Computed values

bare W(110), Cl atom (bonded to Al) of intact adsorbed AlCl3, coverage 0.88 per nm² | r2SCAN ΔSCF on r2SCAN+rVV10 geometries (remark: not checked against measurements; at best metastable, as a reacted form is lower) | initial-state part of the Cl 2p3/2 shift (relative to Cl bonded to Al in gaseous AlCl3, after adding the adsorbate-free surface's work function) -0.83 eV